DFT results

We ran AM05 on YSc$_{5}$N$_{6}$ in Pmmm (remark: doubtful: it includes the strain energy of another functional's geometry) and found that its ΔH$_{f}$ is -2.12 eV atom⁻¹.